First-principles data

DFT (PBEsol) predicts that HfSi2Ta2Zr (space group Fmm2) (remark: without LO-TO splitting) has a maximum zone-center phonon frequency (no LO-TO splitting) of 401 cm-1.